Computed values

amorphous InGaZnO4 (a-InGaZnO4), In atom (bonded to 5 O; 2.96 Å from the defect) at an O vacancy holding two H (charge +2; as one H on metal and a hydroxyl; the missing O was bonded to 1 In, 1 Ga and 1 Zn; nearest metals Zn at 1.9 Å, Ga at 2.0 Å, In at 2.5 Å, Ga at 2.7 Å and Ga at 3.1 Å) by LAK on r²SCAN geometries (remark: such values missed their lab check, which had only other elements; a learned potential made the glass) → ¹¹⁵In nuclear quadrupole coupling constant (C_Q) 171 MHz